Simulation summary

aqueous [Fe(CN)5(H2O)]³⁻, octahedral, singlet, ligand bound by 5 C; ligand, in any protonation state: cyanide / ωB97M-V/SMD//B3LYP-D4 with no outer waters (remark: a species may have a lower form) / lowest Wiberg bond order from Fe to the ligand's C 0.49 / highest Wiberg bond order from Fe to the ligand's C 0.64 / Wiberg bond order from Fe to water 0.15